DFT results

- BaMgCo2F8 (#2): r2SCAN+U C24 12.8 GPa, C25 0.2 GPa, C26 18.9 GPa, C34 13.8 GPa, C35 -4.1 GPa, C36 6.5 GPa